Simulation summary

According to r²SCAN, Ca3Ti2O7 (I4/mmm) (remark: has imaginary modes) has a most imaginary phonon frequency of -169 1/cm, a largest phonon frequency in the Brillouin zone of 887 1/cm and a highest LO phonon frequency at Γ of 826 1/cm. At the r²SCAN level, AgCu2O2(SO4)2 (C2/m) (remark: has imaginary modes) shows a most imaginary phonon frequency of -59 1/cm. According to r2SCAN+U, delafossite silver nickelate (R-3m) (remark: has imaginary modes) has a most imaginary phonon frequency of -64 1/cm. At the r²SCAN level, CuIrS2 (P21/m) (remark: has imaginary modes) shows a most imaginary phonon frequency of -16 1/cm and a largest phonon frequency in the Brillouin zone of 462 1/cm. At the r²SCAN level, Cs3SnF7 (P4/mbm) (remark: has imaginary modes) shows a most imaginary phonon frequency of -20 1/cm, a largest phonon frequency in the Brillouin zone of 585 1/cm and a highest LO phonon frequency at Γ of 583 1/cm. According to r²SCAN, CsCdZnF6 (Imma) (remark: has imaginary modes) has a most imaginary phonon frequency of -39 1/cm. At the r²SCAN level, LuRu3O9 (P2_1/m) (remark: has imaginary modes) shows a most imaginary phonon frequency of -106 1/cm and a largest phonon frequency in the Brillouin zone of 798 1/cm. According to r2SCAN+U, Sr2MnNbO6 (C2/m) (remark: has imaginary modes) has a most imaginary phonon frequency of -46 1/cm and a largest phonon frequency in the Brillouin zone of 825 1/cm. According to r2SCAN+U, CsFe(SeO4)2 (P-3m1) (remark: has imaginary modes) has a most imaginary phonon frequency of -128 1/cm and a largest phonon frequency in the Brillouin zone of 998 1/cm. According to r2SCAN+rVV10, elpasolite cesium sodium lanthanum chloride (remark: has imaginary modes) has a most imaginary phonon frequency of -31 1/cm, a largest phonon frequency in the Brillouin zone of 296 1/cm and a highest LO phonon frequency at Γ of 295 1/cm. According to r²SCAN, SrNb6O16 (Amm2) (remark: has imaginary modes) has a most imaginary phonon frequency of -203 1/cm, a largest phonon frequency in the Brillouin zone of 958 1/cm and a highest LO phonon frequency at Γ of 942 1/cm. At the r²SCAN level, AlTiTaO6 (P4_2nm) (remark: has imaginary modes) shows a most imaginary phonon frequency of -35 1/cm and a largest phonon frequency in the Brillouin zone of 862 1/cm. According to r2SCAN+rVV10, K2MgCl4 (I4/mmm) (remark: has imaginary modes) has a most imaginary phonon frequency of -25 1/cm, a largest phonon frequency in the Brillouin zone of 369 1/cm and a highest LO phonon frequency at Γ of 369 1/cm. According to r²SCAN, Fe4Ga (I4/m) (remark: has imaginary modes) has a most imaginary phonon frequency of -58 1/cm and a largest phonon frequency in the Brillouin zone of 309 1/cm. According to r2SCAN+rVV10, SrLaAuTe2S (Cmcm) (remark: has imaginary modes) has a most imaginary phonon frequency of -16 1/cm and a largest phonon frequency in the Brillouin zone of 240 1/cm. At the r2SCAN+rVV10 level, Ta2O3(SeO4)2 (R-3m) (remark: has imaginary modes) shows a most imaginary phonon frequency of -66 1/cm, a largest phonon frequency in the Brillouin zone of 1085 1/cm and a highest LO phonon frequency at Γ of 1085 1/cm. According to r2SCAN+U, GeVO2 (C2/m) (remark: has imaginary modes) has a most imaginary phonon frequency of -174 1/cm. At the r²SCAN level, Sr2CaPN (P4/mmm) (remark: has imaginary modes) shows a most imaginary phonon frequency of -81 1/cm, a largest phonon frequency in the Brillouin zone of 483 1/cm and a highest LO phonon frequency at Γ of 442 1/cm. At the r²SCAN level, BaCaSn (P6_3mc) (remark: has imaginary modes) shows a most imaginary phonon frequency of -41 1/cm. According to r²SCAN, Ag4CuF5 (I4/m) (remark: has imaginary modes) has a most imaginary phonon frequency of -46 1/cm. According to r²SCAN, SrLaReN4 (P21/m) (remark: has imaginary modes) has a most imaginary phonon frequency of -61 1/cm, a largest phonon frequency in the Brillouin zone of 962 1/cm and a highest LO phonon frequency at Γ of 960 1/cm. At the r²SCAN level, La3TeO7 (Cmcm) (remark: has imaginary modes) shows a most imaginary phonon frequency of -611 1/cm. At the r²SCAN level, ScNb2O6 (P2_1/c) (remark: has imaginary modes) shows a most imaginary phonon frequency of -164 1/cm. According to r²SCAN, Sr2ZnMoN4 (Pmmn) (remark: has imaginary modes) has a most imaginary phonon frequency of -42 1/cm, a largest phonon frequency in the Brillouin zone of 938 1/cm and a highest LO phonon frequency at Γ of 938 1/cm.